First-principles data

According to PBEsol+D3, the (010) surface of Cd5SSe2Te2 (Cm) (6.6 Å film) has an electron affinity of 3.90 eV. According to WC, Cs replacing Ba (next to 12 Ba) in SrBa3 (No. 187) (1 in 27) has a density of states within about 0.4 eV of the Fermi level of 1.375 states/eV per atom. According to HSEsol+SOC, the (10-10) surface of TaMo5 (P-3m1) (7.7 Å film) has a density of states within about 0.2 eV of the Fermi level of 0.623 states/eV per atom. According to r²SCAN+D3(BJ), Br replacing Te (site 8 of 8) in NbHf2TiTe8 (No. 1) (1 in 16) has a substitution energy of -0.67 eV. At the HSE06 level, IrCo2Mn3Si6 (No. 12) shows a longitudinal speed of sound in a polycrystal of 6.739 km/s, a transverse speed of sound in a polycrystal of 3.230 km/s and an elastic Debye temperature of 490.0 K. At the HSE06 level, Al replacing Cd in ZnCdMg2Se4 (No. 156) (1 in 4) shows a substitution energy of 0.86 eV. At the HSE06 level, Ga2CuHf2 (No. 127) (remark: doubtful: it includes the strain energy of another functional's geometry) shows a formation energy of -0.44 eV per atom. At the LDA level, neutral interstitial O in Rh4MgSr (No. 216) (24-atom cell) shows a density of states within about 0.4 eV of the Fermi level of 1.110 states/eV per atom.